Co2ZnZr [P4/mmm], neutral Co vacancy (V(Co)), 32-atom supercell, elemental reference states by PBEsol => E_form 1.4 eV
Ce2Cu2In [P4/mbm] by OFR2 (remark: doubtful: the average over energy may be far from the value at the Fermi level itself, and can even change the other way) => density of states within about 0.4 eV of the Fermi energy 3.984 states/eV per atom
V3AgS6 [R-3], (11-20) surface, 10.9 Å film by rMS-RPBEl => WF 5.5 eV
Ag2CoCu (11-20) surface [R3m], 4.1-Å-thick slab by PBEsol => WF 4.4 eV
B3PAsSb [Cm], neutral Sb vacancy, 36-atom cell by PBEsol (remark: doubtful: the moment doesn't fit the electron count, so bands are partly filled on this k-mesh) => cell spin magnetic moment 0.824 μ_B, largest single-site spin moment (m_max) 0.222 μ_B
NiPd7 [Fm-3m], Ni-site Pt (Pt(Ni)), 1 out of 4 by PBEsol+DMFT => max. long-lived d moment (PM state) 0.791 μ_B, largest unscreened (instantaneous) d-shell local moment 1.050 μ_B
PtNi2, (010) film, about 11 Å thick, with Pd for the outermost Ni by r2SCAN => WF 5.3 eV
HfInTi2 [P4/mmm], neutral Hf-on-In antisite (Hf(In)), 32-atom supercell, elemental reference states by HSE06 (remark: doubtful: it includes the strain energy of another functional's geometry) => E_form 1.0 eV
B2 CuGd (110) surface, 9.7-Å-thick slab by PBEsol+SOC => E_surf 1.1 J/m2
IrMo3 [Pm-3n], Mo-site Ce (Ce(Mo)), 1 out of 24 by r2SCAN => density of states within about 0.4 eV of the Fermi energy 1.023 states/eV per atom
CPRu2Y [C2/c] by BEEF-vdW => density of states within about 0.4 eV of the Fermi energy 0.370 states/eV per atom
ordered CdS0.5Te0.5 (11-20) surface [R3m], 8.7-Å-thick slab by HSE06 => ionization potential (IP) 6.1 eV
Cl4Cs2I2Pd (100) surface [I4/mmm], 8.0-Å-thick slab by HISS => calculated bandgap energy 3.2 eV
Pd3AgSe6 [R3] by HSE06 (remark: doubtful) => density of states within about 0.4 eV of the Fermi energy 0.333 states/eV per atom
Co2Fe4Mn3Ni (110) surface [Pmmm], 4.0-Å-thick slab by MEAM (force field) => E_surf 1.8 J/m2
IrPd3 [I4/mmm] by r2SCAN => density of states within about 0.2 eV of the Fermi energy 1.518 states/eV per atom, average Fermi velocity 2.834 10⁵ m/s